Computed values

[optB88-vdW] ZnRu3Si2 in P4/mmm (remark: doubtful: it includes the strain energy of another functional's geometry): formation energy = -0.34 eV per atom
[PBEsol] K2RbOCl in P4/mbm (remark: without LO-TO splitting): top zone-centre optical mode = 289 1/cm
[LDA] Al3GaInN5 in Imm2: formation energy = -1.22 eV per atom
[HSE06] Al4NiCuIr2 in C222: calculated band gap = 0.00 eV
[r2SCAN+SOC] CuLa2 in Pnnm: volume per atom = 31.9 Å3/atom
[r²SCAN] B20 NiSi, uniaxial [111] strain of -1.2%: unit-cell parameter a = 4.459 Å, ρ = 6.500 g/cc, ⟨dNN⟩ = 2.332 Å, minimum distance from Si to its nearest neighbors = 2.317 Å, first-shell Si bond distance (max.) = 2.422 Å, average transverse strain = 0.414 % [experiment: unstrained NiSi (Pnma): density = 5.93 g/cm³]
[PBEsol] SnZnNa2Se2S2 in C2: bulk modulus K = 28 GPa
[PBEsol] Cu3AgRu2 in Amm2, at 6 GPa: density of states N(E) averaged over approximately EF ± 0.2 eV = 1.173 states/eV per atom
[HSE06] ZnMg4Se5 in R3m, at 1.5 GPa: calculated smallest direct gap = 3.103 eV
[HSEsol] Ga2La3 in I4/mmm, under biaxial strain of -1.5% in the (001) plane (remark: doubtful: it relaxed to a cell whose proportions differ from the given one's by over 8%; without LO-TO splitting): top zone-centre optical mode = 125 1/cm
[PBEsol] InZnAu4Ba in I-4m2: single-crystal elastic constant C33 = 147.7 GPa, single-crystal elastic constant C44 = 19.32 GPa, Poisson's ratio (Voigt–Reuss–Hill average) = 0.369, aggregate compressional wave velocity VP = 3.092 km/s, shear sound speed (polycrystalline) = 1.409 km/s, Debye temperature (elastic) = 172.8 K
[SevenNet-l3i5 (machine-learned potential)] Mo4TiNb2 in R3m (remark: without LO-TO splitting): top zone-centre optical mode = 242 1/cm
[MVS] AgNaY2Sr2Se6 in Amm2: average electron effective mass = 0.61 m₀
[PET-OMAD-S (machine-learned potential)] Hf2AlC in R-3m (remark: without LO-TO splitting): top zone-centre optical mode = 603 1/cm
[SOGGA] Fe2BaC2 in I4/mmm, under biaxial strain of -1.5% in the (001) plane: volume per atom = 13.1 Å3/atom
[r2SCAN+SOC] AuRh in P-6m2: magnetic moment per atom = 0.49 μB/atom
[PBEsol+D3(BJ)] Al3GaSb2Bi2 in Fmm2, uniaxial [010] strain of -2%: volume per atom = 29.1 Å3/atom
[LAK] PbCaO2S in P4mm: volume per atom = 19.2 Å3/atom
[PBEsol] NiLiBr4 in I-4: magnetic moment per atom = 0.00 μB/atom
[PBEsol] SrMg2SbBi in P3m1: average electron effective mass = 0.28 m₀
[HSE06] OsRbCsO2F4 in Cm, under biaxial strain of +1.5% in the (001) plane: calculated smallest direct gap = 3.203 eV
[HLE17] Al3GaSb3As in Pm: directionally averaged hole effective mass (harmonic mean) = 0.159 m₀
[PET-OMAD-S (machine-learned potential)] GaAl3N3As in P3m1, -0.8% biaxial strain in the (0001) plane (remark: without LO-TO splitting): top zone-centre optical mode = 698 1/cm
[MS1] CaCuF6 in R-3, +1.6% biaxial strain in the (0001) plane: electron spin polarization in an energy window around EF = 100 %, highest spin magnetic moment among all atomic sites = 0.651 Bohr magnetons
[PBEsol] Sr2IrH5 in I4mm, +3.6% uniaxial strain along [001] (remark: without LO-TO splitting): top zone-centre optical mode = 1951 1/cm
[HSE06] VAu in P4/nmm (remark: doubtful: it includes the strain energy of another functional's geometry): formation energy = -0.07 eV per atom
[PBEsol] BeMgSi2P4 in I-4: formation energy = -0.35 eV per atom
[HSE12s] CaLaAuCu in Amm2: calculated band gap = 0.00 eV
[PBEsol+DMFT] NiRhP in F-43m, at the lattice parameters of CuNiP: largest persistent d-electron local moment in the paramagnet = 0.055 Bohr magnetons, instantaneous d-shell moment (maximum over sites) = 1.195 Bohr magnetons, quasiparticle mass renormalisation = 1.172
[r²SCAN] ZnMgTe2 in Pmn21: volume per atom = 31.1 Å3/atom
[vdW-DF-C09] Ga5P2As3 in Imm2: average electron effective mass = 0.06 m₀
[PET-OMAD-S (machine-learned potential)] Ga3PtBa in I4mm: single-crystal elastic constant C44 = 32.48 GPa, Poisson's ratio (Voigt–Reuss–Hill average) = 0.324, aggregate compressional wave velocity VP = 3.482 km/s, shear sound speed (polycrystalline) = 1.776 km/s, Debye temperature (elastic) = 213.6 K